Simulation summary

We ran rev-vdW-DF2 on the band of the O-H stretch of hydrogen-bonded OH bonded to two Al and Mo (the lower in wavenumber of 2 such; one mode per cell) at the reacting site after the step O-H* + MoOCl4 → O-MoOCl3* + HCl on hydroxylated α-Al2O3(0001) surface with 15.3 bridging OH groups per nm² (1.4 nm² supercell) (remark: such values missed their lab check in r2SCAN+rVV10; the product may have lower forms) and found that its harmonic vibrational frequency is 3263 cm-1. We ran ωB97M(2)//PBE0-D3(BJ) on the gas-phase reaction CuCp2 → CuCp + Cp (remark: not checked against measurements) and found that its bond dissociation enthalpy at 298 K is 207.8 kJ mol⁻¹. We ran LAK on r2SCAN geometries on an O atom (bonded to 3 In and 1 Zn at 2.08 to 2.35 Å) in a-In–Ga–Zn–O with cation ratio In:Ga:Zn = 4:2:3 (pristine structure from quench run 2) (remark: such values missed their lab check; a learned potential made the glass) and found that its ¹⁷O quadrupole coupling constant (C_Q) is 3.78 MHz. When a Cl atom (bonded to Si, and to Si of the surface) of intact adsorbed Si2Cl6 on bare Si(100), with buckled dimers (p(2×2)) (coverage 0.85 per nm²) is calculated with HSE06 ΔSCF on r2SCAN+rVV10 geometries (remark: not checked against measurements; at best metastable, as a reacted form is lower), the ΔBE(Cl 2p3/2) vs. Cl bonded to Si in Si2Cl6(g) is -1.44 eV. We ran PBEsol on r2SCAN+rVV10 geometries on an unsupported 6-cation-layer (001) slab cleaved from ferroelectric o-HfO2 (Pca21) (polar axis c, 1×2 cell, with 2 × (OH⁻ added on the positive face and H⁺ added on the negative face), doped with 1 La for Hf and 1 interstitial H per 52 Å² cell, dopants in the outermost cation layer at the polarization's negative face) (remark: the same calculation in r2SCAN+rVV10 missed its lab check) and found that its E_seg vs. slab center (negative favors segregation) is -1.946 eV per La. We ran r²SCAN on a Si dangling bond (back-bonded to two Ge and one Si) near the HfO2/SiO2/Si0.75Ge0.25(001) interface with Si0.75Ge0.25 strained to Si (0.6 Å into the Si0.75Ge0.25 from interface 4, the lower (001) face of Si0.75Ge0.25 against SiO2, total charge 0, reaction: Si• + HCl → Si-Cl + H) (remark: one path at one site in one model; the released atom ends up bonded, not free; not checked against measurements) and found that its EIS relative to neutral DB + HCl(g) is 1.13 eV, its final-state energy relative to the isolated neutral dangling bond and gas-phase HCl is 0.69 eV and its total-energy change from separated reactants to separated products is 1.37 eV. We ran rev-vdW-DF2 on the band of the Ge-H stretch of GeH bonded to three Ge (8 modes per cell) on Ge(100)-(2×1), with one H on each dimer atom (1.3 nm² cell) and found that its harmonic vibrational frequency (intensity-weighted average) is 1966 cm-1. When Ce-doped polar orthorhombic HfO2 (Pca2₁) with Ce on 6.25% of cation sites (film orientation (001), biaxial strain -3%, one Hf30Ce2O64 SQS, switching path: uniform, via tetragonal) is calculated with r²SCAN (remark: not checked against measurements), the ΔEsw (switching barrier) is 76.8 meV per formula unit, the energy difference between the reversed and initial states at fixed dopant positions is 3.5 meV per formula unit and the Ps = ΔP/2 along the c axis is 59.0 μC/cm2. We ran LDA on r2SCAN+rVV10 geometries on a free-standing (-101) film of 3 cation layers cut from monoclinic (P21/c) HfO2 (bare) (remark: not checked against measurements; the film left that phase as it relaxed, and what it became depends on the search) and found that its surface excess energy per unit area relative to the parent crystal, averaged over both sides is 1.514 J/m^2, its relative energy ΔE referenced to monoclinic P21/c bulk is 1092.5 meV per cation and its absolute vacuum-level difference between the two surfaces is 0.00 eV. When Cr substituting for Si in 4H-silicon carbide (4H polytype, charge 0, spin 1, on the quasi-cubic site of Si, about C3v symmetry, nucleus: Si with 4 C at 1.88 to 1.89 Å, 3.07 Å from the atom with the most spin, mean of 9 alike) is calculated with HSE (remark: the isotropic part lacks core polarization), the eigenvalue of A(²⁹Si) closest to zero is -13.5 MHz, the median-magnitude eigenvalue of A(²⁹Si) is -13.7 MHz and the largest-magnitude principal value of the ²⁹Si hyperfine tensor is -16.9 MHz. When a Ga atom (bonded to 4 O; 3.63 Å from the defect) at interstitial H (charge +1; as a hydroxyl; nearest metals Ga at 2.5 Å, Zn at 2.6 Å, Ga at 2.8 Å, Ga at 3.4 Å and Zn at 3.5 Å) in amorphous GaZnO_x (Ga/Zn = 5/1) is calculated with HSE06 on r2SCAN geometries (remark: such values missed their lab check; a learned potential made the glass; includes a lasting rearrangement of the glass), the NQCC C_Q for Ga-71 is 29.6 MHz. We ran r²SCAN on t-phase HfO2 (space group P42/nmc) with 12.5 cation% Ti (in-plane cell vectors of the polar phase's (111) plane scaled by 0% biaxial strain, own orientation of lowest energy, one special quasi-random Hf28Ti4O64 cell) (remark: the same calculation in r2SCAN+rVV10 missed its lab check; the tetragonal cell is distorted, and is tetragonal only on average) and found that its direction-averaged clamped-strain static permittivity is 31.7, its static ε^S33 in the film frame, fourfold axis at ~55° to the film normal is 31.4, its lowest principal low-frequency permittivity at constant strain, electronic plus ionic is 18.7, its ε2^S (static, ε1^S ≤ ε2^S ≤ ε3^S, principal values) is 37.1 and its highest principal component of the static clamped-strain permittivity is 39.2.